First-principles data

* V_O near an interface of HfO2/SiO2/Si(001), 1.7 Å into the amorphous SiO2 from interface 3, the second interface of SiO2 with HfO2, at a site bonded to 2 Si, Fermi level at the VBM of Si, against O2 molecules: HSE (remark: one site in one model; not checked against measurements) formation energy (charge +1) 6.70 eV, formation energy (charge 0) 5.75 eV
* an O vacancy near the interface of amorphous HfO2 on monolayer WS2, 6.1 Å into the amorphous HfO2 from interface 2, at a site bonded to 3 Hf, Fermi level at the VBM of monolayer WS2, against O2 molecules: r2SCAN+rVV10 (remark: one site in one model; a nearby site is lower; a lower state of another sort isn't counted; not converged with the cell's size; a lower structure may be missing; not checked against measurements) formation energy (charge +2) 1.31 eV